Computed values

PbO2 (No. 62), Ga on the Pb site, 1 in 8; PBEsol; mean density of states in a window of roughly ±0.4 eV centred on EF 0.698 states/eV per atom
NbSiC2 (No. 31), (100) face, 7.9 Å film; r2SCAN; E_vac − EF 4.17 eV
Fe2CoPt2Ni3 (No. 99), neutral Fe vacancy (next to 8 Ni and 4 Pt), 32-atom cell; PBEsol+DMFT; max. long-lived d moment (PM state) 2.707 μB; max. d-shell μ_inst 2.891 μB
ordered Cd0.5Hg0.5Se0.75Te0.25 (No. 1), neutral Se vacancy (site 3 of 3), 32-atom cell, from the pure elements; PET-OMat-S+D3(BJ) (machine-learned potential); defect formation energy 1.31 eV
Ca6AuZn5 (No. 12), Mg on the Zn site (next to 8 Ca), 1 in 15; PBEsol; mean density of states in a window of roughly ±0.4 eV centred on EF 0.668 states/eV per atom
WPd5Cu4 (P4/mmm), (110) surface, 7.9 Å film; PBEsol; E_vac − EF 4.97 eV
Zr3InC (No. 221), neutral B interstitial, 40-atom cell; PBEsol; mean density of states in a window of roughly ±0.4 eV centred on EF 0.504 states/eV per atom
Sn2Ge3Si7 (No. 8), As on the Ge site (next to 2 Ge and 2 Si), 1 in 9; HSE06 (remark: doubtful: it includes the strain energy of another functional's geometry); substitution energy E_sub 0.64 eV
LiLa2FeO6 (No. 148), Ru on the Li site, 1 in 4; HSE06 (remark: not the ground state; doubtful); theoretical width of the largest electronic gap close to EF 2.162 eV
Y2ScZn (P4mm), Zr substituting for Y (next to 1 Sc, 8 Y and 4 Zn), 1 in 16; PBEsol; mean density of states in a window of roughly ±0.4 eV centred on EF 1.242 states/eV per atom
Ga4NAs3 (No. 38), neutral As vacancy (site 2 of 2), 32-atom cell; r2SCAN+SOC; mean density of states in a window of roughly ±0.4 eV centred on EF 0.093 states/eV per atom
Ca3Mg2Ag (No. 12), neutral Ag-on-Mg antisite defect (next to 4 Ag, 8 Ca and 2 Mg), 36-atom cell, from the pure elements; r2SCAN; defect formation energy -0.46 eV
LaAuZnAs2 (No. 156), Cd on the Zn site, 1 in 9; HSE06; substitution energy E_sub 0.01 eV
Au4Al (No. 87), (110) face, 10.2 Å film; r2SCAN; E_vac − EF 5.07 eV
MgLa3Al2 (No. 123); r2SCAN; cell parameter a 3.798 Å; c-axis length 12.06 Å; theoretical density 4.726 g/cm^3; ⟨dNN⟩ 3.308 Å; shortest interatomic distance 3.260 Å
Ga3AlP3Sb (R3m), (11-20) surface, 4.0 Å film; r2SCAN; γ_surf 0.57 J/m2
YAgSSe (No. 35), neutral S-on-Se antisite defect, 32-atom cell, from the pure elements; PBEsol; defect formation energy -0.29 eV
ceria (CeO2), (111) face, 6.2 Å film; HSEsol; conduction band minimum below the vacuum level 3.67 eV [expt.: CeO2 (Fm-3m): electron affinity 4 eV (from conduction band minimum versus vacuum)]
ScZrGa4 (No. 216), W on the Zr site, 1 in 4; SevenNet-0 (machine-learned potential); substitution energy E_sub 2.13 eV
Ti12AgZn3 (P4/mmm), Li substituting for Zn (site 1 of 2), 1 in 6; HSE06; mean density of states in a window of roughly ±0.4 eV centred on EF 0.906 states/eV per atom
CsK2AsO4 (No. 121), (100) face, 15.9 Å film; r2SCAN; γ_surf 0.37 J/m2
PdCo3SiGe3 (Cm), Pt substituting for Pd, 1 in 4; r2SCAN; substitution energy E_sub -0.16 eV
SrZrPdTe3 (No. 11), (010) face, 8.2 Å film; HSE06; theoretical E_gap 1.19 eV
Zr4SnPN2 (No. 187), (11-20) face, 6.7 Å film; HSE06; mean density of states in a window of roughly ±0.2 eV centred on EF 0.437 states/eV per atom
Cu2Al3 (P-3m1), Ni substituting for Al (11-fold site), 1 in 18; BEEF-vdW (remark: doubtful); substitution energy E_sub -0.81 eV
ordered WS0.5Te1.5 (No. 6), Sb on the W site (site 2 of 4), 12.5% Sb; LAK; mean density of states in a window of roughly ±0.4 eV centred on EF 0.299 states/eV per atom
Au (R-3m), (0001) surface, 7.1 Å film; r2SCAN+SOC; mean density of states in a window of roughly ±0.2 eV centred on EF 0.319 states/eV per atom
FrSnAs (No. 186), (10-10) face, 3.7 Å film; HSE06 (remark: doubtful: it includes the strain energy of another functional's geometry); γ_surf 0.31 J/m2
Hf6PtIn2 (No. 189), neutral Hf-on-In antisite defect, 27-atom cell, from the pure elements; r2SCAN+SOC; defect formation energy 0.87 eV
TiPtSi (No. 62), neutral Pt vacancy, 24-atom cell, from the pure elements; PBEsol; defect formation energy 3.00 eV
ordered Zr0.5Ti1.5N (No. 38), (010) face, 10.4 Å film; r2SCAN; γ_surf 2.26 J/m2
Mg4NiRhCo2Sb4 (No. 23); HSE06 (remark: doubtful: it includes the strain energy of another functional's geometry); heat of formation -0.47 eV per atom